formula  space group  system  method  remark  result
hexagonal C40 Si$_2$Ti  -  +1% uniaxial strain parallel to [1$\bar{1}$00]  DFT (PBEsol)  -  average DOS within approximately ±0.2 eV of the Fermi level 0.401 states/eV per atom; E$_{strain}$ 1.405 meV/atom; σ (uniaxial, tension positive) 3.148 GPa
BiCl$_6$Cs$_2$Li  Fm$\bar{3}$m  -  HSE06 hybrid DFT  -  bulk elastic modulus 20 GPa
Cu$_3$Fe$_6$Ni$_2$Pd  P4/mmm  -  DFT (PBEsol)  -  aggregate shear-wave velocity V$_S$ 3.116 km/s; θ$_D$ from the mean sound velocity 459.6 K
Au$_2$CuSn$_4$  C2/m  -  r2SCAN meta-GGA  -  shortest Cu–X distance (X in the first shell) 2.679 Å; longest Cu bond length in the first coordination shell 2.722 Å
Cu$_4$GdSc  Pmna  -  HSE12s  -  calculated energy band gap 0.00 eV
CuH$_3$K  I4/mmm  -  vdW-DF2  -  elastic tensor component C$_{13}$ 12.44 GPa; elastic tensor component C$_{33}$ 41.36 GPa; elastic tensor component C$_{44}$ 16.90 GPa; polycrystalline Poisson's ratio ν (Hill average) 0.208; polycrystalline longitudinal sound velocity 3.906 km/s; aggregate shear-wave velocity V$_S$ 2.372 km/s
As$_2$W  C2/m  +2.4% (001) biaxial strain  DFT (PBEsol)  -  average DOS within approximately ±0.2 eV of the Fermi level 0.442 states/eV per atom; E$_{strain}$ 16.52 meV/atom; average in-plane normal stress (+ tensile, − compressive) 6.317 GPa
Hf$_2$SnTe$_{10}$V$_2$  P$\bar{3}$m1  -  DFT-LDA  doubtful: it includes the strain energy of another functional's geometry  formation enthalpy -0.39 eV/atom
FeNi$_2$Ti  I4/mmm  with the lattice vectors of TiFePt$_2$  EAM (force field)  -  elastic tensor component C$_{44}$ 36.88 GPa; polycrystalline Poisson's ratio ν (Hill average) 0.384; polycrystalline longitudinal sound velocity 3.899 km/s; aggregate shear-wave velocity V$_S$ 1.690 km/s; θ$_D$ from the mean sound velocity 233.8 K
TaPt4Se8Te2  P3m1  -  r2SCAN+D3(BJ)  -  formation enthalpy -0.46 eV/atom
Ge2In2S5  P-3m1  -  HSE03  -  calculated energy band gap 0.77 eV
tetragonal Y₄AlBi₅  No. 87  -  DFT (PBEsol)  -  formation enthalpy -0.63 eV/atom